Q: What does DFT-PBEsol give for La2Al4SnSi3 (space group Amm2)?
A: The average distance between Sn and its 5 nearest neighbours is 2.741 Å.

Task: estimate the DFT-r2SCAN result for monoclinic Pd₇Sn₈ (space group P2/m).
Answer: average distance between Sn and its 5 nearest neighbours 2.774 Å